[Boltzmann equation in r²SCAN, with Ge's mass set to 115] CdIn2GeN4 (space group #31), temperature: 300, mass of: Ge, mass: 115.0: directionally averaged κL at 300 K from the r2SCAN phonon BTE with one element's mass altered = 32.27 W/(m·K), largest principal value of the r2SCAN BTE lattice thermal conductivity tensor at 300 K with the mass of one element artificially altered = 34.16 W/(m·K), lattice thermal conductivity along the least conductive direction at 300 K (BTE, r2SCAN, one element's atomic mass modified) = 30.00 W/(m·K), r2SCAN-BTE phonon thermal conductivity anisotropy factor (highest/lowest direction) at 300 K after changing the atomic mass of one element = 1.14, κ_lat (avg., isotopically pure, 300 K, r2SCAN-BTE, mass of one element modified) = 33.74 W/(m·K), average phonon linewidth-to-frequency ratio at 300 K from the r2SCAN Boltzmann transport equation with the mass of one element modified = 0.45 %
[Boltzmann equation in r²SCAN+rVV10, with Cd's mass set to 200.6] Cd2GeTe4 (space group #82), temperature: 300, mass of: Cd, mass: 200.6: directionally averaged κL at 300 K from the r2SCAN phonon BTE with one element's mass altered = 2.16 W/(m·K), largest principal value of the r2SCAN BTE lattice thermal conductivity tensor at 300 K with the mass of one element artificially altered = 2.53 W/(m·K), lattice thermal conductivity along the least conductive direction at 300 K (BTE, r2SCAN, one element's atomic mass modified) = 1.41 W/(m·K), r2SCAN-BTE phonon thermal conductivity anisotropy factor (highest/lowest direction) at 300 K after changing the atomic mass of one element = 1.79, κ_lat (avg., isotopically pure, 300 K, r2SCAN-BTE, mass of one element modified) = 2.20 W/(m·K), average phonon linewidth-to-frequency ratio at 300 K from the r2SCAN Boltzmann transport equation with the mass of one element modified = 1.27 %
[Boltzmann equation in r²SCAN, with Mg's mass set to 9] MgBe3Te4 (space group #121), temperature: 300, mass of: Mg, mass: 9.0: directionally averaged κL at 300 K from the r2SCAN phonon BTE with one element's mass altered = 19.12 W/(m·K), largest principal value of the r2SCAN BTE lattice thermal conductivity tensor at 300 K with the mass of one element artificially altered = 19.64 W/(m·K), lattice thermal conductivity along the least conductive direction at 300 K (BTE, r2SCAN, one element's atomic mass modified) = 18.07 W/(m·K), r2SCAN-BTE phonon thermal conductivity anisotropy factor (highest/lowest direction) at 300 K after changing the atomic mass of one element = 1.09, κ_lat (avg., isotopically pure, 300 K, r2SCAN-BTE, mass of one element modified) = 22.03 W/(m·K), average phonon linewidth-to-frequency ratio at 300 K from the r2SCAN Boltzmann transport equation with the mass of one element modified = 0.60 %
[Boltzmann equation in r²SCAN, with As's mass set to 31] chernovite (yttrium arsenate), temperature: 300, mass of: As, mass: 31.0: directionally averaged κL at 300 K from the r2SCAN phonon BTE with one element's mass altered = 13.31 W/(m·K), largest principal value of the r2SCAN BTE lattice thermal conductivity tensor at 300 K with the mass of one element artificially altered = 16.29 W/(m·K), lattice thermal conductivity along the least conductive direction at 300 K (BTE, r2SCAN, one element's atomic mass modified) = 11.83 W/(m·K), r2SCAN-BTE phonon thermal conductivity anisotropy factor (highest/lowest direction) at 300 K after changing the atomic mass of one element = 1.38, κ_lat (avg., isotopically pure, 300 K, r2SCAN-BTE, mass of one element modified) = 13.33 W/(m·K), average phonon linewidth-to-frequency ratio at 300 K from the r2SCAN Boltzmann transport equation with the mass of one element modified = 1.38 %
[Boltzmann equation in r²SCAN+rVV10, with Mg's mass set to 112.4] MgIn2SnP4 (space group I-42m), temperature: 300, mass of: Mg, mass: 112.4: directionally averaged κL at 300 K from the r2SCAN phonon BTE with one element's mass altered = 30.28 W/(m·K), largest principal value of the r2SCAN BTE lattice thermal conductivity tensor at 300 K with the mass of one element artificially altered = 30.58 W/(m·K), lattice thermal conductivity along the least conductive direction at 300 K (BTE, r2SCAN, one element's atomic mass modified) = 30.13 W/(m·K), r2SCAN-BTE phonon thermal conductivity anisotropy factor (highest/lowest direction) at 300 K after changing the atomic mass of one element = 1.01, κ_lat (avg., isotopically pure, 300 K, r2SCAN-BTE, mass of one element modified) = 32.52 W/(m·K), average phonon linewidth-to-frequency ratio at 300 K from the r2SCAN Boltzmann transport equation with the mass of one element modified = 0.33 %
[Boltzmann equation in r²SCAN+rVV10, with Si's mass set to 118.7] Ag2MgSiTe4 (space group #82), temperature: 300, mass of: Si, mass: 118.7: directionally averaged κL at 300 K from the r2SCAN phonon BTE with one element's mass altered = 0.88 W/(m·K), largest principal value of the r2SCAN BTE lattice thermal conductivity tensor at 300 K with the mass of one element artificially altered = 0.88 W/(m·K), lattice thermal conductivity along the least conductive direction at 300 K (BTE, r2SCAN, one element's atomic mass modified) = 0.88 W/(m·K), r2SCAN-BTE phonon thermal conductivity anisotropy factor (highest/lowest direction) at 300 K after changing the atomic mass of one element = 1.00, κ_lat (avg., isotopically pure, 300 K, r2SCAN-BTE, mass of one element modified) = 0.88 W/(m·K), average phonon linewidth-to-frequency ratio at 300 K from the r2SCAN Boltzmann transport equation with the mass of one element modified = 4.24 %
[Boltzmann equation in r²SCAN, with Ir's mass set to 102.9] V2Ir2Ge9 (space group #44), temperature: 300, mass of: Ir, mass: 102.9: directionally averaged κL at 300 K from the r2SCAN phonon BTE with one element's mass altered = 13.12 W/(m·K), κ_lat (avg., isotopically pure, 300 K, r2SCAN-BTE, mass of one element modified) = 13.94 W/(m·K), average phonon linewidth-to-frequency ratio at 300 K from the r2SCAN Boltzmann transport equation with the mass of one element modified = 0.49 %, share of κ_lat due to interband phonon tunnelling at 300 K (r2SCAN, Boltzmann equation, mass substitution on one element) = 1.80 %, four-phonon contribution to the total scattering rate of heat-carrying phonons at 300 K with one element's mass modified (BTE, r2SCAN) = 4.8 %, phonon mean free path at 50% cumulative lattice thermal conductivity at 300 K (BTE, r2SCAN, one element's mass changed) = 137.9 nm
[Boltzmann equation in r²SCAN, with Zn's mass set to 24.3] Ca2ZnSiTe (space group #194), temperature: 300, mass of: Zn, mass: 24.3 (remark: without scattering by electrons): directionally averaged κL at 300 K from the r2SCAN phonon BTE with one element's mass altered = 4.69 W/(m·K), largest principal value of the r2SCAN BTE lattice thermal conductivity tensor at 300 K with the mass of one element artificially altered = 5.28 W/(m·K), lattice thermal conductivity along the least conductive direction at 300 K (BTE, r2SCAN, one element's atomic mass modified) = 3.49 W/(m·K), r2SCAN-BTE phonon thermal conductivity anisotropy factor (highest/lowest direction) at 300 K after changing the atomic mass of one element = 1.51, κ_lat (avg., isotopically pure, 300 K, r2SCAN-BTE, mass of one element modified) = 4.86 W/(m·K), κph,a (300 K, r2SCAN BTE, modified mass for one atomic species) = 5.28 W/(m·K)
[Boltzmann equation in r²SCAN, with Cu's mass set to 20] CuZnAlWN4 (space group #82), temperature: 300, mass of: Cu, mass: 20.0: directionally averaged κL at 300 K from the r2SCAN phonon BTE with one element's mass altered = 21.30 W/(m·K), largest principal value of the r2SCAN BTE lattice thermal conductivity tensor at 300 K with the mass of one element artificially altered = 27.26 W/(m·K), lattice thermal conductivity along the least conductive direction at 300 K (BTE, r2SCAN, one element's atomic mass modified) = 18.32 W/(m·K), r2SCAN-BTE phonon thermal conductivity anisotropy factor (highest/lowest direction) at 300 K after changing the atomic mass of one element = 1.49, κ_lat (avg., isotopically pure, 300 K, r2SCAN-BTE, mass of one element modified) = 21.66 W/(m·K), average phonon linewidth-to-frequency ratio at 300 K from the r2SCAN Boltzmann transport equation with the mass of one element modified = 2.57 %
[Boltzmann equation in r²SCAN, with Sn's mass set to 72.6] Sn2IrO6 (space group #136), temperature: 300, mass of: Sn, mass: 72.6 (remark: without scattering by spins): directionally averaged κL at 300 K from the r2SCAN phonon BTE with one element's mass altered = 32.98 W/(m·K), largest principal value of the r2SCAN BTE lattice thermal conductivity tensor at 300 K with the mass of one element artificially altered = 40.70 W/(m·K), lattice thermal conductivity along the least conductive direction at 300 K (BTE, r2SCAN, one element's atomic mass modified) = 29.13 W/(m·K), r2SCAN-BTE phonon thermal conductivity anisotropy factor (highest/lowest direction) at 300 K after changing the atomic mass of one element = 1.40, κ_lat (avg., isotopically pure, 300 K, r2SCAN-BTE, mass of one element modified) = 33.62 W/(m·K), κph,a (300 K, r2SCAN BTE, modified mass for one atomic species) = 29.13 W/(m·K)
[Boltzmann equation in r²SCAN, with Sn's mass set to 72.6] Sn4WO11 (space group #2), temperature: 300, mass of: Sn, mass: 72.6: directionally averaged κL at 300 K from the r2SCAN phonon BTE with one element's mass altered = 13.66 W/(m·K), largest principal value of the r2SCAN BTE lattice thermal conductivity tensor at 300 K with the mass of one element artificially altered = 17.20 W/(m·K), lattice thermal conductivity along the least conductive direction at 300 K (BTE, r2SCAN, one element's atomic mass modified) = 9.04 W/(m·K), r2SCAN-BTE phonon thermal conductivity anisotropy factor (highest/lowest direction) at 300 K after changing the atomic mass of one element = 1.90, κ_lat (avg., isotopically pure, 300 K, r2SCAN-BTE, mass of one element modified) = 13.81 W/(m·K), average phonon linewidth-to-frequency ratio at 300 K from the r2SCAN Boltzmann transport equation with the mass of one element modified = 0.89 %
[Boltzmann equation in r²SCAN, with Cs's mass set to 265.8] CsVN2 (space group #227), temperature: 300, mass of: Cs, mass: 265.8: directionally averaged κL at 300 K from the r2SCAN phonon BTE with one element's mass altered = 8.29 W/(m·K), largest principal value of the r2SCAN BTE lattice thermal conductivity tensor at 300 K with the mass of one element artificially altered = 8.29 W/(m·K), lattice thermal conductivity along the least conductive direction at 300 K (BTE, r2SCAN, one element's atomic mass modified) = 8.29 W/(m·K), r2SCAN-BTE phonon thermal conductivity anisotropy factor (highest/lowest direction) at 300 K after changing the atomic mass of one element = 1.00, κ_lat (avg., isotopically pure, 300 K, r2SCAN-BTE, mass of one element modified) = 8.29 W/(m·K), average phonon linewidth-to-frequency ratio at 300 K from the r2SCAN Boltzmann transport equation with the mass of one element modified = 2.43 %